Simulation summary

Q: What does r2SCAN+rVV10 give for PtKCs (P63/mmc)?
A: The formation energy is -0.03 eV per atom.

Task: estimate the r²SCAN result for CaAu4Cd2 (I4/mmm).
Answer: formation energy -0.49 eV per atom